Crystal & Symmetry & Theory & Result \\
\hline
Ti2MoPd3Ge3 & Amm2 & DFT-PBEsol & volume 15.1 Å³/atom \\
tetragonal ordered Ru$_2$NiAl$_{0.5}$Ga$_{2.5}$ & I4mm & PET-OMat-S (machine-learned potential) & bulk modulus K 175 GPa \\